r2SCAN with HSE06's shift predicts that a-ZnInSnAlOx (Zn:In:Sn:Al = 56:28:11:5) (remark: a learned potential made the glass) has a refractive index (633 nm) of 2.078. r2SCAN+rVV10 gives a-LaTaTiHfOx (La:Ta:Ti:Hf = 39:32:18:11) (remark: a learned potential made the glass) a mass per unit volume of 6.865 g/cm³, an elastic modulus of 92.5 GPa, an average number of nearest neighbors per cation of 6.43, an average bond length d_avg of 2.234 Å and a formation energy of -3.49 eV per atom.